| Formula | System | Theory | Remark | Segregation energy from a substitutional site in bulk CuAl2 (negative if bound) [eV] |
|---|---|---|---|---|
| CuAl₂ (θ phase) (211) twin boundary with W on Al sites | solute on the Al site 0.8 Å away from the interface plane, boundary area of 0.74 nm² per solute atom | r2SCAN meta-GGA | not checked against measurements | -0.33 |